Formula & Space group & System & Method & E$_{SS}$ − E$_V$ (filled surface states) [eV] & Direction-averaged surface stress (tensile positive) [N/m] \\
\hline
ordered Cd$_{0.25}$Zn$_{0.75}$O & Pmn2$_1$, orthorhombic & (010) surface, top layer CdZnO, then O & r²SCAN & 0.20 & -0.9 \\